Computed values

r2SCAN meta-GGA gives Mg2SnO4 (P4122) a specific heat c_v at 298 K of 0.557 J/(g K).
r2SCAN meta-GGA predicts that Ca2PdF6 (Cmce) has a specific heat c_v at 298 K of 0.643 J/(g K).
r2SCAN meta-GGA gives LaTeO4F (C2/m) a specific heat c_v at 298 K of 0.400 J/(g K).
r2SCAN+U gives Mn2O3F (Amm2) a specific heat c_v at 298 K of 0.626 J/(g K).
r2SCAN+rVV10 predicts that orthorhombic plumbous bromide has a specific heat c_v at 298 K of 0.201 J/(g K).
r2SCAN+rVV10 gives CsAgO (I4/mmm) a specific heat c_v at 298 K of 0.264 J/(g K).
r2SCAN+rVV10 gives RbDy2Cl7 (Pnma) a specific heat c_v at 298 K of 0.359 J/(g K).
r2SCAN meta-GGA gives YCuZnP2 (P3m1) a specific heat c_v at 298 K of 0.409 J/(g K).